When Cd6HfO8 [Fm-3m] is calculated with r²SCAN, the m_h* (harmonic average over directions) is 0.863 m0.
When orthorhombic Hg₃CdTe₄ [Pmm2] is calculated with SCAN, the V/N is 34.3 Å³/atom.
We ran GGA-PBEsol on tetragonal AlIr₃V₂ [P4/mmm] and found that its computed electronic band gap is 0.00 eV.
When orthorhombic AgMgO₂ [Cmmm] is calculated with GGA-PBEsol, the N(E) within ~0.2 eV of E_F is 0.249 states/eV per atom.